LAK + Landauer transport predicts that N at the Σ9 (221)[1-10] symmetric tilt grain boundary in fcc Cu (interstitial, 2.61 solute atoms per nm²) (remark: the same calculation in r2SCAN missed its lab check on pure metals' clean boundaries) has a specific resistance added to the clean boundary's of 0.378 fΩ m², a specific resistance of 0.632 fΩ m², a mean electron reflection probability of 41.8 % and a Landauer conductance per area of 0.6623 ×10¹⁵ S/m².

hybrid DFT (HSE06) gives Te on O's site in monoclinic HfO2 in P21/c (in its lowest form at each charge) (remark: not checked against measurements) a relaxation volume (charge -1, Fermi level at the valence band top) of 15.5 Å³ and a relaxation volume (charge -1, Fermi level at the conduction band bottom) of 15.4 Å³.

r²SCAN+rVV10 gives the reaction O(surface) + 2 HF(g) → 2 F(surface) + H2O(g) on reconstruction of the clean β-phase Ga2O3 (010) face, with 5.1 O removed per nm² and 2 F put in place of each (1.37 nm² slab cell) (remark: not checked against measurements; a rebuilt layer, which a real surface needn't reach) a mean reaction energy (from zero up to this coverage) of -2.33 eV and a mean reaction energy (from 2.9 per nm² up to this coverage) of -2.08 eV.

r²SCAN with semicore states gives an O atom (bonded to 2 In and 1 Ga at 1.86 to 2.19 Å) in In-Ga-Zn oxide (amorphous, 3:1:1 metal atomic ratio) (melt-quench model no. 2, without defects) (remark: such values missed their lab check; a learned potential made the glass) a quadrupole coupling C_Q of ¹⁷O of 4.79 MHz.

DFT (r2SCAN) gives an H atom (of a hydroxyl; nearest O at 1.058 and 1.32 Å; its O has In at 2.08 Å (which has 6 O), In at 2.17 Å (6 O), In at 2.18 Å (6 O)) at interstitial H (charge -1; as a hydroxyl; nearest metals Ga at 2.5 Å, Ga at 2.5 Å, In at 2.5 Å, In at 2.6 Å and In at 2.7 Å) in amorphous In-Ga oxide (In:Ga = 3:1) (remark: such values missed their lab check, which had only other elements; a learned potential made the glass; metals trap two of the electrons, and in HSE06 such forms are almost never as stable as charge +1) a quadrupole coupling C_Q of ²H of 0.098 MHz and a field-gradient asymmetry η of 0.19.

TASK on r²SCAN geometries predicts that Si3Ge (P-4m2) with Sn on 12.5% of the Ge sites (1.5×10²¹ cm⁻³) (ordered alloy, periodic array of neutral dopants, at the undoped r2SCAN lattice, no spin-orbit coupling) (remark: not checked against measurements) has an energy of the conduction valley at 0.33 of the way from Γ to Z relative to the band edge (undoped host) of 0.254 eV and a change on doping in the energy of the conduction valley at 0.33 of the way from Γ to Z relative to the band edge of 0.028 eV.

transition-state theory on HSE06-D3(BJ)//r²SCAN+rVV10 predicts that the reaction C-H* + RuO4 → C-(RuO4·H)* at a full inhibitor layer of methanesulfonic acid (bound by MeSO3H + OH* → CH3SO3* + H2O; 0.7 per nm²) on model SiOCH: methylated a-SiO2, 2.8 Si-CH3 nm⁻², 1.4 OH nm⁻² (1.45 nm² periodic slab, gas held at 10 Pa) (remark: not checked against measurements; one patch of a glass that a learned potential made; the slab may have a lower form; with estimated vibrations) has a Arrhenius activation energy of the reaction from the adsorbed state (250 °C) of 1.17 eV, a log10 of the rate constant of the reaction from the adsorbed state in s⁻¹ (250 °C) of 0.4, a log10 of the reverse rate constant in s⁻¹ (250 °C) of -6.7 and a log10 of the forward rate per site in s⁻¹, ignoring the reverse reaction (250 °C) of -5.9.

RPBE//rev-vdW-DF2 gives the CCHCH2CCCH2CH2CO adsorbate on Ir(211) (remark: the same calculation in rev-vdW-DF2 missed its lab check) a formation energy (against CH4(g), H2O(g) and H2(g)) of 9.42 eV.

r²SCAN with semicore states gives a Zn atom (bonded to 4 O at 1.95 to 2.06 Å) in amorphous gallium zinc oxide with an atomic Ga:Zn ratio of 1:5 (melt-quench model no. 1, without defects) (remark: such values missed their lab check; a learned potential made the glass) a quadrupole coupling C_Q of ⁶⁷Zn of 16.7 MHz.

r²SCAN molecular dynamics gives one impact of a neutral 14 eV Ar atom on (0001) graphite surface (incidence angle 45° from the surface normal, impact parameters 1.90 and 0.92 Å to two top-layer C atoms, slab at 0 K) (remark: one trajectory, not a mean) a greatest depth of the Ar (below the host's highest atom, negative above it) of -1.63 Å, a closest approach of the projectile to any C atom of 2.00 Å and a greatest recoil energy of any of the slab's C atoms of 1.31 eV.

r²SCAN+rVV10 gives the etch step F2(g) → F (on a further H) + F (on a further N), with the surface's N-H parted, which frees HF (the first reaction of F2 near the Si-N back bond of (*N)SiF3; once the site has reacted with 2 HF) on amorphous Si3N4 with 4.3 F and 4.3 NH per nm² (at a site with one Si that starts bonded to F at 1.57, F at 1.58, F at 1.58 and N at 1.67 Å, 1.16 nm² cell) (remark: not checked against measurements; one patch of a glass that a learned potential made; one site of one small amorphous model; the surface is metastable, as it has a lower form) an adsorption energy before reaction (negative if bound) of -0.15 eV.

rev-vdW-DF2 predicts that the N_S defect in freestanding single-layer 2H-MoS2 at +4% biaxial strain (remark: a lower bound, as the guest's own compounds aren't counted; not checked against measurements) has a formation energy when neutral (Mo-rich, with N from N2 gas) of 0.77 eV and a formation energy when neutral (S-rich, with N from N2 gas) of 2.04 eV.

DD-r²SCAN predicts that interstitial oxygen in InGaZnO4 in P2/m (ordered cation arrangement, most stable geometry at each charge q) (remark: not checked against measurements) has a transition level above valence band (0/-2) of 3.29 eV, a pressure coefficient of the transition level's height above the valence band (0/-2) of -14 meV/GPa and a pressure coefficient of the transition level's depth below the conduction band (0/-2) of 37 meV/GPa.

PBE0-D3(BJ)//ωB97X-D3(BJ) (ωB97X-V for some structures) predicts that the complex of WH(O)F3 with AlH2F formed when WOF4 and AlH3 exchange ligands in the gas phase (singlet state) (remark: not checked against measurements) has an enthalpy at 298 K relative to the separated reactants of -154.4 kJ/mol.

RPBE//rev-vdW-DF2 predicts that the reaction Rh(acac)(cod)* → Rh(CH3C(O)CHC(CH2)O)(cod)* + H* on Rh(111) precovered with 5.7 NH per nm² (1.57 nm² cell, acac: acetylacetonate, cod: 1,5-cyclooctadiene) (remark: the reactant is unbound in this method, so this means little) has an activation barrier from the adsorbed reactant of 3.20 eV.

r²SCAN+rVV10 predicts that the reaction O-H* + MoO2Br2 → O-MoO2Br* + HBr at a full inhibitor layer of acetic acid (bound by AcOH + OH* → C2H3O2* + H2O; 5.4 per nm²), less one molecule per cell, on amorphous Al2O3 with 7.2 OH/nm² (in-plane cell area 1.11 nm²) (remark: one patch of a glass that a learned potential made; the reference layer relaxed to a lower form; the slab has a lower form) has a reacting H-Br distance at the transition state of 1.59 Å.

hybrid DFT (HSE06) gives selenium at the oxygen position in bixbyite In2O3 in Ia-3 (lowest-energy configuration for each charge state) (remark: not checked against measurements) a relaxation volume (charge 0) of 18.1 Å³, a slope of the formation energy with tensile biaxial strain in the (001) plane (charge 0, minimum over orientations) of -228 meV/%, a slope of the formation energy with tensile biaxial strain in the (001) plane (charge 0, maximum over orientations) of -150 meV/%, a slope of the formation energy with tensile strain under uniaxial stress along [110] (charge 0, minimum over orientations) of -133 meV/% and a slope of the formation energy with tensile strain under uniaxial stress along [110] (charge 0, maximum over orientations) of -13 meV/%.

DFT-PBEsol gives the band of the Si-H stretch of SiH bonded to three Si (3 modes per cell) at the reacting site after the step SiHCl3(g) → SiHCl2* + Cl* (at two bonded surface atoms (bare Si and bare Si)) on otherwise H-covered Si(110) (1.3 nm² cell) (remark: not checked against measurements; the product may have lower forms; rough, from few k-points) an infrared intensity (per cell, summed over both in-plane directions) of 120 km/mol.

DFT-PBEsol gives wurtzite-type AlN with magnesium substituted on 16.7% and zirconium on 16.7% of the cation sites ((0001) growth plane, -2% biaxial strain, one quasi-random Al32Mg8Zr8N48 simulation cell, free of domain walls) (remark: not checked against measurements) an elastic constant C11 of 302 GPa, an elastic constant C12 of 149 GPa, an elastic constant C13 of 121 GPa, an elastic constant C33 of 259 GPa and an elastic constant C44 of 77 GPa.

B3LYP-D4/C-PCM gives the third intermediate in the aqueous cleavage of the Si-N bond of Si(NHSiH3)2(OH)-NHSiH3 (a cluster model of silicon nitride) by water (helped by NH3) (3 further explicit waters, etchant at 1 mol/L, associative path; at this point: adduct) a Si-N distance (bond to the leaving group) of 2.110 Å.

DFT-PBEsol gives an isolated [110] nanowire with a diameter of 0.46 nm, made of Co in Fm-3m (periodic cell containing 4 atoms) (remark: not checked against measurements) an excess energy over the bulk crystal (0 K) of 1.654 eV/atom and an excess energy per nominal surface area (0 K) of 2.97 J/m².

ωB97M-V//ωB97X-D3(BJ) predicts that gaseous IrF3(NH2) (name: amidotrifluoroiridium) (remark: not checked against measurements; a ground state's spin is unsure; spin-contaminated) has an adiabatic ionization energy of 10.34 eV.

DFT (r2SCAN) predicts that Ta in Im-3m (under negative hydrostatic pressure) has a distance between the Ta-Ta neighbours that the load stretches most (at 0% mean linear strain) of 2.860 Å, a distance between the Ta-Ta neighbours that the load stretches most (at 0.8% mean linear strain) of 2.883 Å, a distance between the Ta-Ta neighbours that the load stretches most (at 2% mean linear strain) of 2.918 Å, a distance between the Ta-Ta neighbours that the load stretches most (at 4% mean linear strain) of 2.975 Å and a distance between the Ta-Ta neighbours that the load stretches most (at 6% mean linear strain) of 3.032 Å.

PBEsol on rescaled r²SCAN geometries predicts that an isolated [0001] nanowire with a diameter of 0.64 nm, made of Ru in P63/mmc (longitudinal transport at 300 K, 10 atoms per period) (remark: not checked against measurements) has a ballistic conductance (Fermi level shifted by -0.2 eV) of 3.77 G₀, a ballistic conductance (Fermi level shifted by -0.1 eV) of 4.68 G₀, a ballistic conductance (Fermi level shifted by +0.1 eV) of 4.59 G₀ and a ballistic conductance (Fermi level shifted by +0.2 eV) of 5.02 G₀.